Simulation summary

Calculations on TiTaRuCo5 (#25) with GGA-PBEsol yield an electronic density of states near the Fermi level (within about 0.4 eV) of 1.222 states/eV per atom. With r²SCAN, we obtain for SrRhSn(100) surface (#129) (11.2 Å film) a calculated bandgap of 0.00 eV.